First-principles data

rhombohedral RbLuSe2(10-14)/monoclinic YTaO4(001)
functional: r2SCAN+rVV10
work of separation per unit area: 0.869 J m-2
shortest distance across the interface: 2.17 angstrom
interface dipole potential: -0.967 eV

cubic Pd3Sn(100)/tetragonal Zr2Ni(101), lattice match 2
functional: r2SCAN+rVV10
work of separation per unit area: 4.31 J m-2
shortest distance across the interface: 2.46 angstrom
ΔΦ (Pd3Sn relative to Zr2Ni): 1.42 eV

cubic RuAl(111)/tetragonal CaMoO4(001)
functional: r2SCAN+rVV10
shortest distance across the interface: 1.88 angstrom
interface dipole potential: 0.595 eV

bcc V(100)/tetragonal Ta2B(101), lattice match 4
functional: r2SCAN+rVV10
work of separation per unit area: 5.33 J m-2
shortest distance across the interface: 2.21 angstrom
ΔΦ (V relative to Ta2B): 0.278 eV